Relaxed structures from a DFT study of interstitial C near the interface of SiO2 on 4H-SiC(1-100)

They can include metastable forms and reference structures, such as a clean host or a free molecule. Learned potentials proposed many of the starting structures, and made any amorphous part.

A periodic cell (C81H4O69Si112), relaxed in r2SCAN:
266
Lattice="12.3112 0 0 0 10.0772 0 -0.1149 0.7693 25.09" pbc="T T T"
Si 7.749 5.069 0.229
C 1.542 7.161 0.236
C 4.626 7.18 0.206
H 3.062 10.006 0.171
Si 10.794 5.115 0.343
Si 1.546 5.263 0.315
C 7.778 7.006 0.259
C 10.758 7.007 0.339
C 6.151 4.519 1.026
Si 6.143 2.641 1.106
Si 3.077 2.776 1.101
C 3.134 4.66 1.115
Si 6.202 7.718 1.105
C 6.213 9.605 1.137
Si 0.036 2.638 1.167
Si 9.252 2.668 1.245
C 0.04 4.522 1.173
C 9.248 4.507 1.202
Si -0.001 7.737 1.151
Si 3.083 7.737 1.157
Si 9.253 7.721 1.21
C 3.086 9.606 1.196
C 9.249 9.618 1.179
C 12.289 9.617 1.19
Si 1.545 0.18 2.044
Si 4.638 0.177 2.011
C 1.581 2.072 2.03
C 4.598 2.069 1.985
Si 7.713 0.157 2.077
Si 10.777 0.159 2.099
C 7.68 2.049 2.054
C 10.804 2.05 2.087
Si 0.012 5.18 2.945
Si 3.102 5.217 2.896
Si 6.147 5.172 2.855
Si 9.238 5.183 2.948
C 0.001 7.082 2.922
C 3.085 7.11 2.925
C 6.174 7.077 2.879
C 9.241 7.081 2.962
Si 1.556 2.69 3.812
Si 4.61 2.684 3.783
Si 7.688 2.679 3.819
Si 10.788 2.682 3.844
C 1.56 4.579 3.824
C 4.623 4.572 3.793
C 7.682 4.566 3.803
C 10.78 4.569 3.84
Si 1.54 7.724 3.817
Si 4.631 7.724 3.792
Si 7.696 7.706 3.819
Si 10.782 7.711 3.837
C 1.538 9.613 3.819
C 4.633 9.614 3.796
C 7.702 9.596 3.838
C 10.776 9.598 3.855
Si 0.007 0.166 4.723
Si 3.084 0.164 4.694
Si 6.158 0.164 4.702
Si 9.238 0.16 4.729
C 0.015 2.062 4.716
C 3.084 2.06 4.696
C 6.148 2.057 4.685
C 9.236 2.057 4.715
Si 1.54 5.208 5.604
Si 4.616 5.205 5.573
Si 7.685 5.203 5.585
Si 10.773 5.206 5.607
C 1.534 7.103 5.604
C 4.621 7.103 5.577
C 7.694 7.097 5.596
C 10.775 7.098 5.613
Si -0.003 2.692 6.487
Si 3.073 2.689 6.468
Si 6.151 2.686 6.455
Si 9.236 2.689 6.49
C -0.007 4.581 6.503
C 3.08 4.579 6.492
C 6.144 4.574 6.465
C 9.232 4.579 6.486
Si -0.006 7.727 6.504
Si 3.081 7.725 6.481
Si 6.157 7.727 6.475
Si 9.233 7.726 6.492
C -0.003 9.615 6.499
C 3.074 9.614 6.476
C 6.157 9.615 6.477
C 9.238 9.615 6.501
C 4.615 2.063 7.329
C 1.527 2.066 7.362
C 7.689 2.066 7.355
C 10.777 2.075 7.397
Si 1.533 10.249 7.375
Si 4.614 10.245 7.353
Si 7.695 10.249 7.369
Si 10.775 10.253 7.393
Si 6.14 5.212 8.235
C 6.161 7.104 8.248
Si -0.026 5.215 8.285
Si 3.073 5.211 8.281
Si 9.227 5.216 8.265
C -0.019 7.108 8.292
C 3.078 7.106 8.271
C 9.229 7.11 8.271
Si 1.509 2.689 9.131
Si 4.613 2.695 9.082
Si 7.682 2.698 9.123
C 7.673 4.586 9.102
Si 4.636 7.722 9.145
C 4.614 9.606 9.122
C 7.697 9.624 9.146
Si 10.77 2.705 9.187
C 1.509 4.579 9.157
C 4.624 4.585 9.172
C 10.746 4.597 9.215
Si 1.531 7.734 9.156
Si 7.692 7.739 9.154
Si 10.747 7.739 9.187
C 1.521 9.621 9.157
C 10.772 9.629 9.174
C 3.073 2.041 9.921
C 6.127 2.063 9.965
C 9.213 2.074 10.026
Si 3.079 10.22 10.009
Si 6.144 10.257 9.995
Si 9.232 10.267 10.047
C 0.003 2.092 10.111
Si -0.009 10.265 10.081
Si 7.656 5.23 10.85
Si 1.493 5.231 10.924
C 1.529 7.122 10.938
C 4.671 7.108 10.937
C 7.691 7.129 10.942
Si 4.656 5.215 10.987
Si 10.728 5.254 11.024
C 10.721 7.146 11
Si 3.049 2.696 11.618
Si 6.079 2.674 11.718
Si 9.22 2.686 11.799
C 3.041 4.586 11.755
C 9.128 4.562 11.784
Si 3.118 7.694 11.785
Si -0.02 7.762 11.813
Si 6.182 7.799 11.832
C 3.086 9.565 11.796
C 6.147 9.673 11.765
C 9.229 9.691 11.839
Si -0.004 2.753 11.93
C 6.214 4.547 11.863
C -0.039 4.649 11.938
Si 9.183 7.814 11.883
C -0.015 9.624 11.876
C 1.621 2.045 12.65
C 4.527 2.089 12.604
C 7.614 2.119 12.637
C 10.745 2.088 12.717
Si 1.571 10.219 12.674
Si 4.601 10.275 12.658
Si 7.658 10.332 12.672
Si 10.767 10.294 12.787
O 8.699 4.948 13.157
O 3.274 6.928 13.248
O -0.061 7.112 13.32
Si 7.154 4.451 13.533
Si 2.981 5.335 13.462
O 6.383 7.496 13.464
O 8.973 7.567 13.52
Si 0.071 5.513 13.628
H 10.677 2.475 13.744
O 7.317 2.837 13.893
O 2.13 2.506 13.956
Si 3.771 2.776 14.134
H 4.632 9.817 14.064
O 1.552 5.239 14.209
O 1.697 9.686 14.195
O 7.612 9.73 14.189
O 3.998 4.406 14.338
Si 7.65 8.101 14.338
O 10.81 9.843 14.364
O 11.347 5.132 14.81
O 6.626 5.124 14.873
O 4.196 2.11 15.519
Si 1.716 9.037 15.664
O 2.738 7.776 15.805
O 7.614 7.844 15.935
Si 11.145 9.461 15.905
O 0.195 8.573 15.997
Si 11.258 4.737 16.378
Si 6.065 5.216 16.385
O 5.043 6.481 16.44
O 10.937 3.151 16.462
O 9.902 8.739 16.611
O 2.246 10.198 16.677
O 11.453 0.675 16.805
Si 4.137 2.899 16.935
Si 3.96 7.583 16.864
O 5.408 3.868 16.992
O 2.861 3.881 17.095
O 0.377 4.98 17.14
O 10.053 5.506 17.117
O 4.569 9.095 17.134
Si 8.452 8.413 17.241
O 7.36 5.343 17.288
Si 11.587 2.09 17.497
Si 3.509 10.233 17.697
O 0.822 2.476 17.78
Si 1.444 3.972 17.852
O 7.696 9.705 17.945
O 4.113 1.638 17.961
Si 8.728 5.608 18.055
O 3.292 7.144 18.285
O 8.622 7.225 18.356
O 10.863 2.187 18.932
O 2.995 9.682 19.135
O 8.792 4.457 19.206
O 1.714 4.408 19.382
Si 7.91 10.313 19.471
Si 3.155 8.131 19.562
O 9.457 9.857 19.658
O 7.742 1.873 19.768
Si 8.37 3.361 20.363
O 1.87 7.696 20.389
O 4.563 8.037 20.363
O 6.858 9.414 20.434
Si 11.094 2.238 20.538
O 11.504 8.209 20.48
O 6.871 6.674 20.79
Si 6.088 8.039 20.816
Si 10.508 9.463 20.821
Si 1.077 4.373 20.868
O 0.027 3.156 20.98
O 11.386 0.729 21.073
O 9.721 2.861 21.126
O 0.282 5.78 21.093
Si 0.461 7.388 21.108
O 7.503 4.246 21.435
O 2.3 4.085 21.923
O 9.496 9.132 22.028
Si 7.472 5.736 22.222
O 8.929 6.595 22.198
O 0.611 7.911 22.616
O 5.53 7.811 22.651
Si 9.211 7.932 23.05
O 3.005 8.897 23.084
C 5.939 6.648 23.224
Si 2.661 4.434 23.462
O 4.035 5.329 23.63
O 5.21 10.281 23.565
Si 1.457 8.774 23.659
Si 4.487 8.836 23.703
O 0.871 10.307 23.697
O 7.751 0.882 23.846
O 7.77 5.197 23.837
O 10.582 0.844 23.895
O 1.424 5.393 23.9
O 7.841 8.223 23.941
H 10.682 5.468 24.018
O 10.517 8.087 24.011
Si 6.267 1.033 24.522
O 2.844 3.206 24.545
Si 12.062 1.031 24.571
Si 9.162 1.185 24.609
O 5.967 2.628 24.721
O -0.033 2.649 24.771
O 9.175 2.797 24.836
Si 4.62 6.047 25.05

A periodic cell (C81H4O69Si112, charge +1, net moment 1 μB), relaxed in r2SCAN:
266
Lattice="12.3112 0 0 0 10.0772 0 -0.1149 0.7693 25.09" pbc="T T T"
Si 4.535 5.274 0.193
C 7.755 7.063 0.229
C 1.5 7.181 0.244
C 4.613 7.187 0.17
H 3.04 10.031 0.179
Si 7.633 5.16 0.255
Si 1.488 5.29 0.316
Si 10.748 5.144 0.356
C 10.738 7.036 0.363
Si 3.034 2.78 1.131
C 6.076 4.572 1.077
Si 3.058 7.764 1.144
Si 6.163 7.772 1.081
Si 12.301 2.649 1.161
Si 6.1 2.685 1.151
Si 9.192 2.692 1.239
C 9.165 4.539 1.156
C 12.302 4.537 1.17
C 3.04 4.675 1.193
Si 9.217 7.762 1.21
Si 12.285 7.762 1.179
C 3.049 9.631 1.203
C 12.241 9.639 1.194
C 6.172 9.654 1.167
C 9.198 9.654 1.184
Si 1.504 0.196 2.048
Si 4.596 0.204 2.033
C 1.533 2.089 2.035
C 4.556 2.101 2.015
Si 7.67 0.19 2.099
Si 10.731 0.186 2.102
C 7.639 2.086 2.077
C 10.751 2.081 2.078
Si 6.11 5.218 2.899
Si 9.187 5.214 2.939
C 3.057 7.14 2.927
C 6.149 7.117 2.87
C 12.285 7.104 2.94
Si 12.285 5.203 2.952
Si 3.047 5.252 2.958
C 9.209 7.111 2.956
Si 1.515 2.709 3.823
Si 4.573 2.711 3.81
Si 7.655 2.707 3.84
Si 10.746 2.705 3.843
C 1.512 4.599 3.846
C 4.585 4.602 3.819
C 7.647 4.596 3.815
C 10.734 4.593 3.827
Si 7.666 7.739 3.825
Si 10.751 7.736 3.844
Si 1.513 7.75 3.829
Si 4.603 7.756 3.797
C 1.502 9.638 3.826
C 4.598 9.643 3.812
C 7.671 9.626 3.853
C 10.739 9.624 3.858
Si 3.049 0.188 4.706
Si 6.126 0.19 4.716
Si 9.206 0.185 4.741
Si 12.283 0.188 4.729
C 3.045 2.083 4.707
C 6.115 2.084 4.7
C 9.204 2.082 4.725
C 12.285 2.085 4.718
Si 1.504 5.23 5.623
Si 4.587 5.231 5.596
Si 7.659 5.23 5.599
Si 10.738 5.229 5.607
C 1.51 7.125 5.612
C 4.597 7.127 5.582
C 7.668 7.121 5.599
C 10.746 7.119 5.615
Si 3.041 2.71 6.48
Si 6.124 2.709 6.47
Si 9.209 2.71 6.5
Si 12.276 2.711 6.493
C 3.05 4.6 6.504
C 6.119 4.596 6.476
C 9.204 4.599 6.492
C 12.268 4.6 6.507
Si 3.057 7.747 6.49
Si 6.133 7.75 6.483
Si 9.207 7.748 6.498
Si 12.279 7.747 6.509
C 3.047 9.635 6.485
C 6.132 9.637 6.487
C 9.212 9.636 6.509
C 12.28 9.635 6.503
C 4.587 2.083 7.338
C 1.496 2.084 7.368
C 7.664 2.085 7.364
C 10.749 2.092 7.406
Si 1.505 10.267 7.381
Si 4.589 10.265 7.361
Si 7.67 10.269 7.38
Si 10.749 10.271 7.402
Si 6.12 5.231 8.245
Si 3.05 5.229 8.291
Si 9.206 5.234 8.273
Si 12.26 5.232 8.291
C 3.059 7.123 8.278
C 6.143 7.123 8.253
C 9.209 7.127 8.275
C 12.271 7.124 8.295
Si 1.485 2.704 9.137
Si 4.59 2.712 9.091
Si 7.662 2.715 9.132
C 7.654 4.601 9.111
C 4.598 9.623 9.127
Si 10.751 2.72 9.195
C 1.486 4.594 9.161
C 4.605 4.6 9.178
C 10.724 4.61 9.223
Si 1.511 7.749 9.162
Si 4.62 7.739 9.152
Si 7.673 7.755 9.16
Si 10.728 7.754 9.19
C 1.5 9.636 9.159
C 7.678 9.64 9.154
C 10.752 9.643 9.18
C 3.05 2.055 9.926
C 6.109 2.077 9.971
C 9.194 2.087 10.036
Si 3.061 10.235 10.009
Si 6.127 10.271 10.005
C -0.016 2.104 10.121
Si -0.028 10.276 10.085
Si 9.215 10.279 10.056
Si 1.479 5.242 10.928
Si 7.643 5.245 10.856
C 1.515 7.132 10.941
C 4.662 7.121 10.941
C 7.678 7.141 10.946
Si 4.641 5.228 10.991
Si 10.717 5.263 11.029
C 10.709 7.154 11
Si 3.033 2.708 11.625
Si 6.062 2.687 11.721
Si 9.213 2.691 11.805
C 3.029 4.595 11.758
C 9.112 4.569 11.797
Si 3.106 7.706 11.784
Si -0.033 7.769 11.817
Si 6.171 7.809 11.842
C 3.077 9.577 11.786
C 6.136 9.685 11.776
C 9.218 9.699 11.847
Si -0.016 2.759 11.941
C 6.202 4.558 11.871
C -0.051 4.653 11.942
Si 9.175 7.822 11.882
C -0.027 9.631 11.873
C 4.515 2.099 12.603
C 1.614 2.046 12.669
C 7.598 2.125 12.654
C 10.731 2.087 12.733
Si 1.563 10.217 12.668
Si 4.586 10.285 12.661
Si 7.65 10.333 12.689
Si 10.763 10.29 12.797
O 8.692 4.947 13.167
O 3.272 6.939 13.244
O 12.233 7.113 13.321
Si 7.14 4.466 13.537
Si 2.982 5.346 13.463
O 6.384 7.498 13.472
O 8.977 7.561 13.514
Si 0.074 5.516 13.627
H 10.662 2.477 13.759
O 7.315 2.846 13.895
O 2.13 2.498 13.975
Si 3.771 2.784 14.142
H 4.609 9.826 14.066
O 1.555 5.249 14.206
O 1.704 9.625 14.161
O 7.614 9.721 14.203
O 3.998 4.415 14.334
Si 7.661 8.091 14.341
O 10.828 9.805 14.363
O 11.375 5.107 14.819
O 6.617 5.135 14.877
O 4.244 2.115 15.508
Si 1.768 8.984 15.631
O 2.814 7.742 15.79
O 7.669 7.811 15.937
Si 11.209 9.409 15.892
O 0.251 8.508 15.977
Si 11.358 4.712 16.387
Si 6.135 5.184 16.417
O 11.03 3.128 16.489
O 5.125 6.456 16.538
O 9.977 8.69 16.628
O 2.294 10.186 16.593
O 11.555 0.638 16.758
Si 4.213 2.882 16.936
Si 4.003 7.552 16.891
O 5.51 3.817 17.014
O 2.981 3.918 17.086
O 0.479 4.966 17.136
O 10.176 5.5 17.141
O 7.494 5.248 17.243
Si 8.519 8.362 17.237
O 4.587 9.072 17.174
Si 11.743 2.043 17.455
O 0.977 2.454 17.695
Si 3.503 10.218 17.672
Si 1.56 3.963 17.832
O 7.781 9.659 17.942
O 4.132 1.612 17.951
Si 8.834 5.56 18.032
O 3.27 7.119 18.281
O 8.66 7.167 18.367
O 11.094 2.098 18.929
O 2.873 9.672 19.07
O 8.922 4.433 19.223
O 1.825 4.362 19.376
Si 8.053 10.269 19.444
Si 3.158 8.146 19.528
O 9.596 9.798 19.612
O 7.948 1.836 19.715
O 6.266 5.822 20.028
O 4.63 8.196 20.197
Si 8.647 3.237 20.311
O 11.591 8.085 20.41
Si 11.356 2.115 20.526
O 1.974 7.635 20.458
O 7 9.473 20.468
Si 10.641 9.364 20.764
Si 1.236 4.323 20.878
C 6.663 6.471 20.945
O 0.28 3.024 21.013
Si 5.978 8.343 21.02
O 9.985 2.765 21.086
O 0.374 5.693 21.102
Si 0.54 7.306 21.111
O 11.563 10.669 21.053
O 7.87 4.045 21.53
O 2.476 4.154 21.943
O 9.597 9.024 21.952
Si 7.85 5.488 22.253
O 9.138 6.487 22.259
O 0.595 7.879 22.609
O 5.542 8.318 22.565
Si 9.315 7.926 23.068
O 2.949 8.932 23.106
Si 2.763 4.507 23.497
Si 4.476 8.916 23.643
Si 1.413 8.781 23.651
O 0.782 10.298 23.689
O 4.979 10.479 23.732
O 4.118 5.419 23.763
O 7.358 5.405 23.78
O 7.653 0.895 23.865
O 10.501 0.868 23.894
O 1.477 5.422 23.906
O 7.947 8.218 23.916
H 10.653 5.502 24.028
O 10.603 8.113 24.031
Si 11.994 1.037 24.567
Si 6.177 1.113 24.564
Si 9.078 1.208 24.607
O 2.873 3.26 24.571
O -0.086 2.657 24.767
O 5.962 2.722 24.755
O 9.085 2.832 24.82

A periodic cell (C81H4O69Si112, charge +2), relaxed in r2SCAN:
266
Lattice="12.3112 0 0 0 10.0772 0 -0.1149 0.7693 25.09" pbc="T T T"
Si 7.67 5.208 0.193
C 7.797 7.106 0.218
C 1.548 7.193 0.201
C 4.655 7.237 0.172
H 3.099 10.051 0.166
Si 10.797 5.193 0.348
Si 1.523 5.309 0.316
C 10.784 7.082 0.35
Si 4.642 5.376 0.377
C 6.153 4.598 1.107
C 9.204 4.585 1.117
C 3.098 4.684 1.145
Si 3.089 7.8 1.139
Si 6.23 7.818 1.085
C -0.002 9.714 1.14
C 9.257 9.696 1.147
Si 6.155 2.704 1.158
Si 9.229 2.746 1.211
Si 3.096 2.784 1.166
C 0.036 4.599 1.206
Si 0.019 7.797 1.151
Si 9.262 7.796 1.2
C 3.097 9.663 1.192
C 6.223 9.695 1.151
Si 0.051 2.753 1.261
Si 4.65 0.223 2.034
C 1.581 2.126 2.049
C 4.609 2.123 2.015
C 10.806 2.116 2.028
Si 1.561 0.227 2.052
Si 7.728 0.222 2.086
Si 10.781 0.218 2.075
C 7.696 2.119 2.063
Si 6.173 5.254 2.933
Si 9.227 5.256 2.925
C 9.252 7.15 2.944
C 0.02 7.158 2.919
C 3.096 7.166 2.91
C 6.193 7.15 2.865
Si 0.013 5.26 2.979
Si 3.095 5.284 2.967
Si 4.622 2.738 3.823
Si 7.703 2.736 3.839
Si 10.794 2.744 3.842
C 1.558 4.633 3.838
C 4.63 4.63 3.811
C 7.702 4.624 3.813
C 10.773 4.629 3.816
Si 1.556 7.783 3.832
Si 4.646 7.783 3.8
Si 7.713 7.772 3.827
Si 10.791 7.774 3.838
C 1.547 9.67 3.814
C 4.641 9.669 3.804
C 7.719 9.658 3.836
C 10.789 9.663 3.829
Si 1.559 2.744 3.854
Si 0.014 0.216 4.73
Si 3.094 0.214 4.712
Si 6.173 0.215 4.717
Si 9.253 0.213 4.734
C 0.014 2.115 4.711
C 3.091 2.111 4.705
C 6.163 2.11 4.691
C 9.254 2.111 4.704
Si 1.548 5.26 5.635
Si 4.625 5.256 5.607
Si 7.703 5.257 5.609
Si 10.774 5.259 5.613
C 7.707 7.148 5.59
C 10.787 7.149 5.6
C 1.548 7.152 5.602
C 4.633 7.151 5.573
Si 0.002 2.737 6.503
Si 3.081 2.733 6.494
Si 6.165 2.731 6.475
Si 9.251 2.734 6.503
C -0.004 4.626 6.498
C 3.088 4.623 6.502
C 6.159 4.618 6.468
C 9.245 4.623 6.489
Si 0.006 7.772 6.512
Si 3.094 7.77 6.494
Si 6.17 7.772 6.484
Si 9.247 7.773 6.499
C 0.008 9.66 6.493
C 3.084 9.658 6.479
C 6.169 9.659 6.478
C 9.254 9.661 6.495
C 4.627 2.102 7.332
C 1.533 2.106 7.364
C 7.705 2.105 7.353
C 10.787 2.115 7.399
Si 1.543 10.288 7.388
Si 4.626 10.284 7.367
Si 7.709 10.289 7.378
Si 10.788 10.293 7.405
C 6.173 7.139 8.243
Si 3.084 5.246 8.302
Si 6.153 5.247 8.251
Si -0.017 5.251 8.3
Si 9.242 5.252 8.281
C -0.005 7.143 8.287
C 3.091 7.14 8.27
C 9.244 7.145 8.265
Si 1.518 2.72 9.148
Si 4.625 2.725 9.098
Si 7.696 2.728 9.138
C 7.688 4.615 9.105
C 4.625 9.636 9.126
C 7.71 9.654 9.141
Si 10.782 2.736 9.203
C 1.519 4.61 9.162
C 4.638 4.613 9.175
C 10.759 4.627 9.22
Si 1.544 7.765 9.166
Si 4.65 7.752 9.152
Si 7.705 7.769 9.156
Si 10.762 7.771 9.192
C 1.532 9.652 9.158
C 10.787 9.66 9.174
C 3.084 2.066 9.925
C 6.14 2.087 9.967
C 9.227 2.099 10.029
Si 3.09 10.245 10.025
Si 6.158 10.281 10.005
C 0.013 2.12 10.117
Si 0.006 10.293 10.094
Si 9.244 10.293 10.051
Si 7.672 5.249 10.861
Si 1.507 5.252 10.942
C 1.545 7.142 10.937
C 4.686 7.127 10.93
C 7.705 7.148 10.931
Si 4.672 5.234 11
Si 10.744 5.275 11.041
C 10.74 7.167 10.993
Si 3.062 2.713 11.631
Si 6.09 2.685 11.73
Si 9.235 2.697 11.813
C 3.059 4.601 11.762
C 9.144 4.575 11.793
Si 3.136 7.71 11.79
Si -0.004 7.783 11.815
Si 6.196 7.812 11.828
C 3.096 9.582 11.807
C 6.161 9.685 11.766
C 9.24 9.705 11.83
Si 0.006 2.77 11.947
C 6.231 4.559 11.867
Si 9.2 7.83 11.871
C 0.004 9.643 11.88
C -0.025 4.668 11.954
C 4.538 2.1 12.613
C 7.628 2.119 12.641
C 1.631 2.061 12.656
C 10.758 2.091 12.731
Si 1.585 10.235 12.701
Si 4.616 10.285 12.669
Si 7.672 10.331 12.683
Si 10.776 10.293 12.786
O 8.715 4.944 13.168
O 3.31 6.934 13.24
O -0.042 7.132 13.317
O 6.398 7.48 13.448
Si 7.17 4.446 13.539
Si 3.01 5.344 13.476
O 8.993 7.555 13.495
Si 0.1 5.54 13.648
H 10.688 2.476 13.76
O 7.327 2.832 13.895
O 2.131 2.536 13.956
H 4.654 9.819 14.07
Si 3.774 2.775 14.152
O 1.582 5.264 14.218
O 1.711 9.73 14.235
O 7.629 9.703 14.191
Si 7.67 8.072 14.322
O 10.793 9.764 14.334
O 4.011 4.402 14.359
O 6.632 5.095 14.879
O 11.403 5.176 14.857
O 4.163 2.06 15.523
O 2.766 7.733 15.732
Si 1.728 8.986 15.669
O 7.655 7.756 15.906
O 0.211 8.468 15.944
Si 11.166 9.363 15.861
O 11.031 3.091 16.361
Si 11.318 4.685 16.393
Si 6.054 5.136 16.384
O 5.042 6.4 16.433
O 9.934 8.675 16.629
O 11.55 0.601 16.692
Si 3.953 7.504 16.82
O 2.238 10.071 16.782
Si 4.138 2.798 16.964
O 5.395 3.789 16.994
O 10.075 5.38 17.144
O 4.59 8.993 17.124
O 2.848 3.75 17.185
O 0.397 4.901 17.244
Si 8.472 8.314 17.222
O 7.353 5.245 17.292
Si 11.574 1.998 17.417
Si 3.55 10.111 17.747
O 0.751 2.399 17.922
Si 1.444 3.866 17.949
O 7.675 9.586 17.905
O 4.147 1.525 17.975
Si 8.73 5.5 18.032
O 3.216 7.049 18.203
O 8.636 7.117 18.348
O 10.655 1.991 18.75
O 8.764 4.34 19.201
O 3.147 9.535 19.219
Si 7.857 10.176 19.428
O 1.76 4.277 19.506
Si 3.251 7.948 19.544
O 9.425 9.745 19.619
O 7.639 1.754 19.692
O 4.686 7.661 20.239
Si 10.952 2.041 20.335
Si 8.339 3.183 20.285
O 1.966 7.532 20.414
O 11.566 8.08 20.387
O 6.864 9.282 20.415
O 12.013 3.175 20.67
Si 10.549 9.325 20.693
Si 0.877 4.219 20.85
O 11.436 10.674 20.908
Si 6.037 8.017 21.036
O 9.605 2.542 21.066
Si 0.522 7.299 21.07
O 0.288 5.694 21.172
O 6.906 6.649 21.215
O 7.667 4.145 21.477
O 9.59 8.996 21.95
O 1.674 3.549 22.156
Si 7.76 5.631 22.151
O 9.195 6.41 22.405
O 4.424 5.101 22.526
O 0.631 7.887 22.574
O 5.512 8.261 22.559
Si 9.333 7.906 23.069
O 2.994 8.95 23.091
C 4.526 5.44 23.588
Si 1.46 8.782 23.596
Si 4.528 8.95 23.602
O 0.858 10.327 23.62
Si 1.546 3.67 23.737
O 7.222 5.513 23.722
O 5.031 10.505 23.716
O 7.702 0.961 23.845
O 10.593 1.023 23.87
O 7.975 8.283 23.918
O 1.347 5.258 23.98
H 10.778 5.525 24.034
O 10.628 8.18 24.026
Si 12.084 1.047 24.498
Si 6.224 1.152 24.542
Si 9.128 1.27 24.578
O 0.232 2.797 24.559
O 2.813 3.162 24.622
O 5.98 2.767 24.747
O 9.131 2.893 24.793
